1. VS2 (P63/mmc): r²SCAN+D3(BJ) (remark: doubtful: a missing or small moment may come from starting with too little spin, or none) density of states within about 0.4 eV of the Fermi level 0.658 states/eV per atom
2. tetragonal Sr3Ru2O7, strained +3.6% in shear between [110] and [001]: DFT-PBEsol density of states within about 0.4 eV of the Fermi level 0.472 states/eV per atom, spin polarisation near the Fermi level -14.25 %, largest spin moment on one atom 0.995 μB, energy relative to the unstrained cell 3.291 meV/atom, shear stress 2.287 GPa
3. CuAuLi8 (I41/a, No. 88), (001) biaxial strain, ε_∥ = +1%, ε_⊥ = 0: LDA+SOC density of states within about 0.4 eV of the Fermi level 0.359 states/eV per atom, energy relative to the unstrained cell 0.664 meV/atom, mean in-plane stress, positive in tension 0.664 GPa
4. Ga7N3As4 (R3m, No. 160): r²SCAN+D3(BJ) density of states within about 0.4 eV of the Fermi level 0.057 states/eV per atom
5. MnRu2As (P4/mmm, No. 123), collinear up-up-down state: DFT-HSE06 density of states within about 0.4 eV of the Fermi level 0.405 states/eV per atom, spin polarisation near the Fermi level 17.13 %, largest spin moment on one atom 3.977 μB
6. Ga6IrTeSe (P-62m, No. 189): BEEF-vdW (remark: doubtful) density of states within about 0.4 eV of the Fermi level 0.320 states/eV per atom
7. ScZrP2 (Imma, No. 74): DFT-PBEsol density of states within about 0.4 eV of the Fermi level 0.345 states/eV per atom, energy relative to the R-3m order 0.555 meV/atom
8. NbRu3O8 (C2/m, No. 12), under 20 GPa pressure: WC (remark: doubtful: it relaxed to a cell whose proportions differ from the given one's by over 8%) density of states within about 0.4 eV of the Fermi level 0.561 states/eV per atom
9. CaAuGa (Pnma), +1.8% shear strain between [001] and [100]: DFT-r2SCAN density of states within about 0.4 eV of the Fermi level 0.454 states/eV per atom, energy relative to the unstrained cell 0.524 meV/atom, shear stress 0.416 GPa
10. SrLaVO4 (Cmmm, No. 65): OFR2 density of states within about 0.4 eV of the Fermi level 0.276 states/eV per atom, spin polarisation near the Fermi level 93.87 %, largest spin moment on one atom 1.740 μB
11. FePbTeO6 (P-31m, No. 162): mBEEF density of states within about 0.4 eV of the Fermi level 0.240 states/eV per atom, spin polarisation near the Fermi level -72.87 %, largest spin moment on one atom 1.893 μB
12. Hf2RuAl3 (P63/mmc, No. 194), uniaxially strained by +2.4% along [11-20]: DFT (LDA) density of states within about 0.4 eV of the Fermi level 0.789 states/eV per atom
13. Mn8CoNi3Al4 (P-43m): SOGGA (remark: doubtful) density of states within about 0.4 eV of the Fermi level 0.835 states/eV per atom, spin polarisation near the Fermi level -1.75 %, largest spin moment on one atom 2.639 μB
14. Sn5Se6 (R-3m, No. 166): rev-vdW-DF2 density of states within about 0.4 eV of the Fermi level 0.459 states/eV per atom
15. Au2CuAlTe4 (Aem2, No. 39), under 1.5 GPa pressure: LAK density of states within about 0.4 eV of the Fermi level 0.500 states/eV per atom
16. CoFe3N4 (Pc, No. 7): MS1 density of states within about 0.4 eV of the Fermi level 0.398 states/eV per atom